First-principles data

Task: estimate the DFT-r2SCAN result for the scandium oxide Sc$_{4}$O$_{5}$ in #87.
Answer: density 4.13 g/cc, energy relative to competing phases 89 meV atom⁻¹, cohesive energy of the solid 6.85 eV atom⁻¹ and total density of states (TDOS) at E$_{F}$ 0.33 per eV per atom

Q: What does HSEsol give for Al4 Cu8 In4 P1 Te15 in #1?
A: The ΔE$_{f}$ is -0.4 eV atom⁻¹.

Task: estimate the DFT-HSE06 result for layered α-lithium aluminium oxide.
Answer: theoretical smallest valence-to-conduction band separation at the same k-point 8.53 eV

Task: estimate the DFT-r2SCAN result for the (010) surface of Mg6PtAg5 in Cmmm.
Answer: adsorption energy of H$_{2}$O calculated with the r²SCAN functional -0.65 eV, adsorption energy of NH$_{3}$ calculated with the r²SCAN functional -0.81 eV and H$_{2}$O adsorption energy minus NH$_{3}$ adsorption energy with the r2SCAN meta-GGA functional 0.159 eV

Q: What does r²SCAN+rVV10 give for As1 Hg1 P1 in #160?
A: The net magnetic moment μ is 0.0 μB per atom.

Task: estimate the r²SCANh result for Ca7 O48 Pd8 Sn1 Te8 in #2.
Answer: density 5.56 g/cc

Q: What does HSE06+D3 give for the uranium tin oxide USnO in #129?
A: The theoretical bandgap is 0.0 eV.

Task: estimate the DFT-HSE06 result for the strontium phosphide SrP$_{3}$ in #12.
Answer: theoretical smallest valence-to-conduction band separation at the same k-point 0.96 eV, theoretical SOC-corrected band gap 0.96 eV, density 3.37 g/cc and energy relative to competing phases -32 meV atom⁻¹

Q: What does r²SCAN0 give for the palladium gallium rhodium fluoride PdGa$_{7}$Rh$_{8}$F$_{48}$ in #2?
A: The theoretical bandgap is 3.1 eV.

Q: What does DFT-r2SCAN give for the lanthanum manganese silver antimonide La$_{18}$Mn$_{8}$AgSb$_{36}$ in #5?
A: The density is 6.63 g/cc, the energy relative to competing phases is 33 meV atom⁻¹, the cohesive energy of the solid is 3.95 eV atom⁻¹ and the total density of states (TDOS) at E$_{F}$ is 0.23 per eV per atom.

Task: estimate the r²SCAN+rVV10 result for the sodium zirconium fluoride Na$_{5}$Zr$_{2}$F$_{13}$ in #12.
Answer: ΔE$_{f}$ -3.6 eV atom⁻¹

Q: What does DFT-r2SCAN give for the lithium silver tantalum oxide Li$_{18}$AgTa$_{17}$O$_{36}$ in #38?
A: The density is 9.35 g/cc, the energy relative to competing phases is 76 meV atom⁻¹ and the cohesive energy of the solid is 6.24 eV atom⁻¹.

Q: What does RPBE give for the (100) facet of antiperovskite Lu$_{3}$InN?
A: The RPBE-calculated hydrogen adsorption energy ΔE_H* is -0.72 eV.

Q: What does DFT-r2SCAN give for a H interstitial defect in magnesium neptunium nitride Mg$_{3}$NpN$_{4}$ in #13?
A: The binding energy E$_{b}$ of one inserted H atom is -0.48 eV, the change in cell volume induced by one extra hydrogen atom is 5.5 Å³ and the total magnetic moment of the cell with one extra H atom relative to the pristine cell is 1 μB.

Q: What does DFT-r2SCAN give for chalcopyrite cadmium silicon diarsenide in #122?
A: The ΔE$_{f}$ is -0.2 eV atom⁻¹.
Experimentally, it has a formation enthalpy of -74.5 kJ/mol, or -0.193 eV/atom.

Task: estimate the DFT-PBEsol result for intermetallic Cu$_{8}$Sn in #139.
Answer: net magnetic moment μ 0.0 μB per atom